vacant O site near the boundary between non-crystalline Al2O3 and non-crystalline InGaZnO4, at a depth of 6.4 Å in amorphous InGaZnO4 from interface 1
functional: DFT (r2SCAN)
remark: one site in one model; one charge is only metastable; the glass itself may hold the carrier; the defect moves or rebonds away from this site; a lower structure may be missing; the same calculation in HSE06 missed its lab check
E_t − E_v (+2/0), a-InGaZnO4: 2.11 eV

one Cr atom on a free-standing trigonal-prismatic (1H) WSe2 monolayer missing one Se atom from its upper face, adsorbed state for incidence from below
functional: r2SCAN+rVV10
remark: this method missed its lab check
out-of-plane position relative to the sheet center plane: -3.25 Å